Computed values

When a neutral S atom on P's site in unpassivated clean InP(110) surface (surface supercell of 1.47 nm²) is calculated with r2SCAN+rVV10 (remark: this method missed its lab check; may include the trapping of the dopant's carrier), the segregation energy, 6th atomic layer → first (top) atomic layer (negative = favourable) is -1.00 eV, the E_seg (layer 6 → layer 2), negative if favorable is -0.50 eV, the segregation energy, 6th atomic layer → 3rd atomic layer (negative = favourable) is -0.28 eV and the ΔE_seg (L6 → L4), <0 favourable is -0.20 eV.